[r2SCAN+rVV10] rhombohedral F6Ge4O (space group R3): average electron effective mass = 2.29 m0
[PET-OMat-S (machine-learned potential)] tetragonal Hf5Fe4Ge (hafnium iron germanide) (space group P4/mmm): volume = 16.1 Å³/atom
[BEEF-vdW] orthorhombic CsNa5As2 (cesium sodium arsenide) (space group Immm): bulk elastic modulus = 15 GPa
[HSE06] BaPb4Te5 (space group Immm): formation energy per atom = -0.77 eV per atom